First-principles data

Q: What does PET-OMat-S (machine-learned potential) give for tetragonal Co3Ga4Mn [P4/mmm] (+2% [001] uniaxial strain) (remark: doubtful: it relaxed to a cell whose proportions differ from the given one's by over 8%)?
A: The energy relative to the unstrained cell is 1.108 meV/atom and the uniaxial stress, positive in tension is 1.500 GPa.

Task: estimate the DFT-PBEsol result for tetragonal AuPt5 [P4/mmm] (-1.2% (001) biaxial strain) (remark: doubtful).
Answer: energy relative to the unstrained cell 2.886 meV/atom